SOGGA11 predicts that triclinic C6H6Br2As2O [P-1] (remark: doubtful) has a hole mass (harmonic mean over directions) of 3.197 m_e.

LDA predicts that rhombohedral ZnPbSSe [R3m] has a formation energy of -0.50 eV per atom.

PET-OMat-S (machine-learned potential) gives orthorhombic Zr2TiCo3Cu6 [Fmmm] a volume of 13.3 Å³ per atom.

r2SCAN predicts that tetragonal YbScRh2Te2 [P-4m2] has a lattice constant a of 4.497 Å, a lattice constant c of 6.392 Å, a density of 8.723 g/cm³, a mean distance to the nearest neighbour of 2.736 Å, a shortest distance from Rh to its first shell of neighbours of 2.688 Å and a longest distance from Rh to its first shell of neighbours of 2.833 Å.

SCAN predicts that tetragonal Ta2NbC3 [I4/mmm] has a density of states within about 0.4 eV of the Fermi level of 0.290 states/eV per atom.

N12 gives hexagonal AuRhO2 [P63/mmc] an elastic constant C13 of 148.8 GPa, an elastic constant C33 of 356.6 GPa, an elastic constant C44 of 34.73 GPa, a Poisson's ratio (Hill average) of 0.365, a longitudinal speed of sound in a polycrystal of 4.816 km/s and a transverse speed of sound in a polycrystal of 2.218 km/s.

LDA predicts that tetragonal ordered Ga0.5Al0.5As [P-4m2] (shear strain of +1.8% between the [100] and [001] directions) has a calculated band gap of 1.06 eV.

LDA predicts that Ag2CdBr2I2 [P1] has a formation energy of -0.66 eV per atom.